HSE06 gives a vacancy of Hf in HfZrO4 (space group Pc) (net spin 1 μB at charge -3 and 0 μB at charge -4) (remark: one charge is never the lowest (negative U); the host also self-traps holes; such energies were too low in their lab check) a vertical emission energy if radiative (hole capture at charge -4) of 0.38 eV and a vertical photoionization energy (hole release from charge -3) of 3.45 eV. r²SCAN+rVV10//rev-vdW-DF2 predicts that the reaction Al(CH3)Cl2* → Al(CH3)Cl* + Cl* on Al/Cu-terminated θ-CuAl2(101) (remark: the same calculation in rev-vdW-DF2 missed its lab check) has an activation barrier from the adsorbed reactant of 0.07 eV and an energy of the transition state relative to the gas-phase reactant of -1.57 eV. HSE06 gives the chlorine-nitrogen pair (ClC–NC) in 4H-SiC (space group P63mc, no. 186) (ground-state configuration in each charge state) (remark: not checked against measurements) a relaxation volume (charge +1, Fermi level at the valence band top) of 12.3 Å³, a relaxation volume (charge +1, Fermi level at the conduction band bottom) of 12.7 Å³, a slope of the formation energy with tensile biaxial strain in the (001) plane (charge +1, Fermi level at the valence band top) of -372 meV/%, a slope of the formation energy with tensile strain under uniaxial stress along [100] (charge +1, Fermi level at the valence band top, minimum over orientations) of -272 meV/% and a slope of the formation energy with tensile strain under uniaxial stress along [100] (charge +1, Fermi level at the valence band top, maximum over orientations) of -73 meV/%. BEEF-vdW on rev-vdW-DF2 geometries predicts that an ordered monolayer of the amine C18H39N (R-NH2 → RNH2*, R = octadecyl) on pristine ZrN(100) (3.82 molecules/nm², 2 per cell) (remark: this kind of calculation missed its lab check; such changes were mostly too negative; its size may be too small, as electrons can leak through the layer) has a change in work function on coating of -0.79 eV. ωB97X-D3(BJ) gives gaseous YH(tBu)2⁺ (doublet, rearranged, cation of: bis(tert-butyl)hydridoyttrium) a Hirshfeld charge on the Y atom of 0.72 e and a Hirshfeld spin population on the Y atom of 0.12. DD-PBE0 on r²SCAN geometries gives an excess Mg atom in non-crystalline Y2O3 (charge state q = 0, lowest-energy site per supercell, averaged over supercells) (remark: not checked against measurements; a learned potential made the glass; charge or spin leaves the guest in some cells) a solution energy (against a free Mg atom) of -1.03 eV. r2SCAN gives an O atom (bonded to 4 In at 2.10 to 2.43 Å) in amorphous In-Zn-O with In:Zn = 5:1 (defect-free, melt-quenched sample 3) (remark: such values missed their lab check; a learned potential made the glass) a quadrupole coupling C_Q of ¹⁷O of 4.83 MHz and a field-gradient asymmetry η of 0.44. RPBE gives migration of H along a Σ3 [1-10](111) symmetric tilt grain boundary in fcc-Ir (remark: the same calculation in r2SCAN missed its lab check) a migration barrier of the interstitial H (along [1-10]) of 0.29 eV and a migration barrier of the interstitial H (along [11-2]) of 0.29 eV. harmonic transition-state theory on RPBE//rev-vdW-DF2 predicts that the step from cyclo[C(O)CH2CH2CCHCH2CH2CH]* and O* (initial state) to cyclo[C(O)CCH2CH2CHCCH2CH2]* and OH* (final state) on the Pt(111) facet has a log10 of the forward rate constant in s⁻¹ (200 °C, per site at unit coverages) of 3.1, a log10 of the forward rate constant in s⁻¹ (300 °C, per site at unit coverages) of 4.9, a log10 of the forward rate constant in s⁻¹ (400 °C, per site at unit coverages) of 6.1 and a log10 of the backward rate constant in s⁻¹ (300 °C, per site at unit coverages) of 4.4. PBEsol ΔSCF on r²SCAN+rVV10 geometries gives an F atom (bonded to C, and to Al of the surface) of intact adsorbed CH3F on bare (0001) surface of α-Al2O3 (0.73 nm⁻² coverage) (remark: its lab check passed, but had no case like this; less sure, as electrons probably drifted into a level that the hole pulls down) a core-level F 1s binding energy (from the vacuum level of the adsorbate-free surface, calibrated to one measured line) of 694.00 eV. PBEsol gives Ni at the Ir(111)/3C-SiC(111) coincidence interface with Si-terminated SiC (interfacial solute density of one atom per 0.77 nm², 4:3 surface cells in coincidence at 30°, SiC side strained by 1.9% and 1.9%) (remark: not checked against measurements; an idealized interface, with no sites tried inside the SiC) a segregation energy from a substitutional site in bulk Ir (negative if bound) (most stable site) of -0.29 eV. RPBE//r²SCAN+rVV10 predicts that the reaction H2(g) + Cl* → H* + HCl(g) (exchange with a surface group; the molecule's H atom bonds to the surface group's Cl atom, and the rest of the molecule stays on the surface) at a surface Al atom on otherwise clean AlSb(110) (a neighbouring Sb bears H, 1.61 nm² cell) (remark: not checked against measurements; that state lies past the path's highest saddle) has an adsorption energy before reaction (negative if bound) of 0.04 eV.